Relaxed structures from a DFT study of IrF adsorbed on Ir(100)

They can include metastable forms and reference structures, such as a clean host or a free molecule. Learned potentials proposed many of the starting structures, and made any amorphous part.

A slab (FIr81), relaxed in rev-vdW-DF2 with the first 48 atoms held:
82
Lattice="10.9144 0 0 0 10.9144 0 0 0 25" pbc="T T F"
Ir 0 0 6
Ir 2.729 0 6
Ir 5.457 0 6
Ir 8.186 0 6
Ir 0 2.729 6
Ir 2.729 2.729 6
Ir 5.457 2.729 6
Ir 8.186 2.729 6
Ir 0 5.457 6
Ir 2.729 5.457 6
Ir 5.457 5.457 6
Ir 8.186 5.457 6
Ir 0 8.186 6
Ir 2.729 8.186 6
Ir 5.457 8.186 6
Ir 8.186 8.186 6
Ir 1.364 1.364 7.929
Ir 4.093 1.364 7.929
Ir 6.822 1.364 7.929
Ir 9.55 1.364 7.929
Ir 1.364 4.093 7.929
Ir 4.093 4.093 7.929
Ir 6.822 4.093 7.929
Ir 9.55 4.093 7.929
Ir 1.364 6.822 7.929
Ir 4.093 6.822 7.929
Ir 6.822 6.822 7.929
Ir 9.55 6.822 7.929
Ir 1.364 9.55 7.929
Ir 4.093 9.55 7.929
Ir 6.822 9.55 7.929
Ir 9.55 9.55 7.929
Ir 0 0 9.859
Ir 2.729 0 9.859
Ir 5.457 0 9.859
Ir 8.186 0 9.859
Ir 0 2.729 9.859
Ir 2.729 2.729 9.859
Ir 5.457 2.729 9.859
Ir 8.186 2.729 9.859
Ir 0 5.457 9.859
Ir 2.729 5.457 9.859
Ir 5.457 5.457 9.859
Ir 8.186 5.457 9.859
Ir 0 8.186 9.859
Ir 2.729 8.186 9.859
Ir 5.457 8.186 9.859
Ir 8.186 8.186 9.859
Ir 1.364 1.364 11.82
Ir 4.094 1.364 11.812
Ir 6.822 1.364 11.814
Ir 9.549 1.364 11.812
Ir 1.364 4.088 11.818
Ir 4.088 4.098 11.821
Ir 6.822 4.091 11.812
Ir 9.555 4.098 11.821
Ir 1.364 6.822 11.81
Ir 4.098 6.822 11.818
Ir 6.822 6.822 11.82
Ir 9.545 6.822 11.818
Ir 4.088 9.546 11.821
Ir 9.555 9.546 11.821
Ir 1.364 9.555 11.818
Ir 6.822 9.552 11.812
Ir 2.734 0.002 13.637
Ir 5.46 0.003 13.637
Ir 8.182 0.003 13.637
Ir 10.909 0.002 13.637
Ir 2.734 2.726 13.637
Ir 5.461 2.725 13.637
Ir 8.182 2.725 13.637
Ir 10.909 2.726 13.637
Ir 5.46 5.452 13.637
Ir 8.184 5.452 13.637
Ir 5.46 8.191 13.637
Ir 8.184 8.191 13.637
Ir 2.743 5.443 13.704
Ir 10.9 5.443 13.704
Ir 2.743 8.2 13.704
Ir 10.9 8.2 13.704
Ir 1.363 6.821 15.348
F 1.362 6.821 17.212
